Computed values

Crystal; Space group; Case; Theory; Result
MgGeWO6; #102; temperature: 300; r²SCAN+U; "lattice thermal conductivity along c at 300 K by the Boltzmann equation in r2SCAN+U 9.49 W/(m K); rise in the lattice thermal conductivity in r2SCAN+U at 300 K with one isotope of each element 1.2 %"
platinum titanium oxide (Pt2TiO6); #60; temperature: 300; r²SCAN+U; lattice thermal conductivity along c at 300 K by the Boltzmann equation in r2SCAN+U 33.03 W/(m K)
thallium copper oxide (TlCuO); #15; temperature: 300; r²SCAN+U; lattice thermal conductivity along c at 300 K by the Boltzmann equation in r2SCAN+U 0.33 W/(m K)
sodium silver copper oxide (Na2AgCu3O6); #12; temperature: 300; r²SCAN+U; lattice thermal conductivity along c at 300 K by the Boltzmann equation in r2SCAN+U 2.43 W/(m K)